DFT results

## clean Cu(111) surface, HfCl4 adsorbed on a full inhibitor layer of (dimethylamino)dimethyl(octyl)silane (bound by SiMe2(nOct)(NMe2) → SiC12H28N* + ½ H2; 1.3 per nm²), less one molecule per cell,, lateral cell area: 1.48 nm²
r2SCAN+rVV10 results
closest approach of the molecule's Cl to any surface Cu atom: 2.41 Å
closest approach of the molecule's Hf to any surface Cu atom: 2.69 Å
height of the precursor's Hf relative to the undisturbed layer's topmost non-H atom: -2.3 Å
adsorbate net charge from Bader analysis: -0.33 e